Calculated properties

| Formula | Case | Theory | Remark | Impurity segregation energy at the most favourable site with respect to a substitutional lattice site in bulk WSi2 (negative = exothermic) [eV] |
|---|---|---|---|---|
| Cl substituted for Si at the (211) twin boundary of C11b-type WSi2 | one segregated atom for every 0.85 nm² of boundary | RPBE | not checked against measurements | -1.68 |